{"compound": "an O dangling bond (backed by three Hf) near the interface of amorphous HfO2 on monolayer WS2", "system": "1.9 Å into the amorphous HfO2 from interface 1", "method": "HSE06+D3(BJ)", "remark": "one site in one model; one charge is only metastable; the glass itself may hold the carrier; this method missed its lab check", "(0/-1) charge transition level above the VBM of monolayer WS₂ [eV]": -0.64, "transition level below conduction band of monolayer WS2 (0/-1) [eV]": 2.70, "defect level (0/-1) above E_V of a-HfO₂ [eV]": 0.64, "separation between the amorphous HfO₂ conduction-band edge and the 0/-1 trap level, E_C − E_t [eV]": 4.92}